First-principles data

freestanding (-101)-oriented monoclinic ZrO2 (P21/c) thin film with a thickness of 7 cation layers, zero adsorbate coverage by one-shot HSE06 on r²SCAN+rVV10 orbitals and geometries (remark: not checked against measurements; the k-mesh can miss a band edge) → depth of the bulk conduction band minimum below the mean vacuum level of the two faces 2.10 eV
freestanding HfO2 membrane with (001) faces and 6 cation layers, derived from the antipolar orthorhombic Pbca polymorph, clean slab, indexed to a 10.0 × 5.2 × 5.0 Å bulk cell by r²SCAN+rVV10 (remark: not checked against measurements; the k-mesh can miss a band edge) → depth of the bulk conduction band minimum below the mean vacuum level of the two faces 2.96 eV